Calculated properties

At the HISS level, a neutral native Ca interstitial in tetragonal AuBa2Ca [P4/mmm, No. 123] (32-atom cell) shows a density of states N(E) averaged over approximately EF ± 0.4 eV of 0.831 states/eV per atom.
At the MS-PBEl level, Ti8Ga4CN3 [P-3m1] shows a density of states N(E) averaged over approximately EF ± 0.4 eV of 0.403 states/eV per atom.
At the DFT-r2SCAN level, tetragonal Al4CoNi3 [P4/mmm, No. 123] shows a density of states N(E) averaged over approximately EF ± 0.4 eV of 0.379 states/eV per atom, a spin polarization near EF of -1.44 % and a highest spin moment of any atom of 1.040 μB.
According to DFT-r2SCAN, a neutral Ta monovacancy (site 3 of 3) in trigonal Al2C4Ta5W [P-3m1, No. 164] (48-atom cell) has a density of states N(E) averaged over approximately EF ± 0.4 eV of 0.353 states/eV per atom.
At the DFT-PBEsol level, monoclinic NTiZr5 [Cm, No. 8] shows a density of states N(E) averaged over approximately EF ± 0.4 eV of 0.998 states/eV per atom and a ΔH_mix relative to Zr6N (P-31m) and Ti6N (P-31m) of 25.17 meV per atom.
According to r2SCAN+rVV10, substitutional Ta on the Nb site in tetragonal AsNb4Ni [P4/mcc, No. 124] (1 in 16) has a density of states N(E) averaged over approximately EF ± 0.4 eV of 0.794 states/eV per atom.
According to HISS+SOC, substitutional Fe on the Mo site (site 3 of 4) in trigonal C3Hf2Mo2Si [P3m1, No. 156] (25% Fe) has a density of states N(E) averaged over approximately EF ± 0.4 eV of 0.251 states/eV per atom.
According to HSEsol, trigonal GdInIr [P31m, No. 157] has a density of states N(E) averaged over approximately EF ± 0.4 eV of 0.517 states/eV per atom, a spin polarization near EF of 9.81 % and a highest spin moment of any atom of 7.121 μB.
According to DFT-PBEsol, Au substituting for Mo in MoAl5 [P6322] (1 in 8) has a density of states N(E) averaged over approximately EF ± 0.4 eV of 0.243 states/eV per atom.
At the DFT-HSE06 level, substitutional Bi on the As site in triclinic AsCa2Rh2 [P-1, No. 2] (1 in 6) shows a density of states N(E) averaged over approximately EF ± 0.4 eV of 0.222 states/eV per atom.
At the DFT (LDA) level, orthorhombic CuNiPdSn [Pmmm, No. 47] shows a density of states N(E) averaged over approximately EF ± 0.4 eV of 0.449 states/eV per atom.
According to DFT-PBEsol, substitutional Ga on the Co site in rhombohedral Co3FeMg2 [R-3m, No. 166] (1 in 12) has a density of states N(E) averaged over approximately EF ± 0.4 eV of 1.024 states/eV per atom, a spin polarization near EF of -39.77 % and a highest spin moment of any atom of 2.289 μB.
At the DFT-r2SCAN level, Ba4ZnIn2 [I4/mmm] shows a density of states N(E) averaged over approximately EF ± 0.4 eV of 0.885 states/eV per atom.
At the AM05 level, Cr substituting for Pt in PtCu3 [Pm-3m] (1 in 8) (remark: doubtful: the average over energy may be far from the value at the Fermi level itself, and can even change the other way) shows a density of states N(E) averaged over approximately EF ± 0.4 eV of 0.458 states/eV per atom.
At the r2SCAN+rVV10 level, O substituting for S (site 1 of 2) in Sc6Ge2PS3 [P-1] (1 in 9) shows a density of states N(E) averaged over approximately EF ± 0.4 eV of 0.240 states/eV per atom.
At the DFT (LDA) level, triclinic Fe3Ni2PdPt [P-1, No. 2] shows a density of states N(E) averaged over approximately EF ± 0.4 eV of 1.082 states/eV per atom, a spin polarization near EF of -39.12 % and a highest spin moment of any atom of 2.758 μB.
At the DFT-HSE06 level, a neutral Ru monovacancy (next to 6 Ru, 6 Sc and 2 Ti) in orthorhombic Ru6Sc5Ti [Cmmm, No. 65] (36-atom cell) shows a density of states N(E) averaged over approximately EF ± 0.4 eV of 0.479 states/eV per atom.
At the r2SCAN+rVV10 level, neutral N at an interstitial site in tetragonal CTa [I4/mmm, No. 139] (under -1.6% of biaxial strain in the (001) plane, 32-atom cell) shows a density of states N(E) averaged over approximately EF ± 0.4 eV of 0.262 states/eV per atom.
According to DFT-r2SCAN, substitutional Si on the Ge site (9-fold site) in tetragonal Ge3O2Sc4Y2 [I4/mmm, No. 139] (8.33% Si) has a density of states N(E) averaged over approximately EF ± 0.4 eV of 0.491 states/eV per atom.
According to DFT-PBEsol, substitutional Br on the Te site in cubic AuIr2Te4 [Fd-3m, No. 227] (1 in 32) has a density of states N(E) averaged over approximately EF ± 0.4 eV of 0.359 states/eV per atom.
At the DFT (LDA) level, orthorhombic Co3Fe3Ga2 [Pmmm, No. 47] shows a density of states N(E) averaged over approximately EF ± 0.4 eV of 0.903 states/eV per atom, a spin polarization near EF of -23.19 % and a highest spin moment of any atom of 2.608 μB.
According to DFT-r2SCAN, monoclinic Co2Ni5Pt2 [C2/m, No. 12] has a density of states N(E) averaged over approximately EF ± 0.4 eV of 0.980 states/eV per atom, a spin polarization near EF of -72.08 %, an arithmetic mean of the Voigt and Reuss shear moduli of 90.56 GPa, a Young's modulus (Voigt–Reuss–Hill average) of 239.1 GPa, a highest spin moment of any atom of 2.095 μB and a Poisson's ratio from the Hill-averaged bulk and shear moduli of 0.320.
According to optB86b-vdW, substitutional C on the S site in 1T-NbS2 (12.5% C) has a density of states N(E) averaged over approximately EF ± 0.4 eV of 0.363 states/eV per atom.
At the DFT (LDA) level, orthorhombic Al3CoCu2Sc2Zr [Amm2, No. 38] shows a density of states N(E) averaged over approximately EF ± 0.4 eV of 0.887 states/eV per atom.